Simulation summary

We ran r²SCAN+SOC on NbSi2 [Cmcm] and found that its near-Fermi-level density of states (DOS, window half-width ≈ 0.2 eV) is 0.379 states/eV per atom. We ran WC on In2LiIr [Fm-3m] and found that its near-Fermi-level density of states (DOS, window half-width ≈ 0.2 eV) is 0.370 states/eV per atom and its mean Fermi speed is 8.838 10⁵ m/s.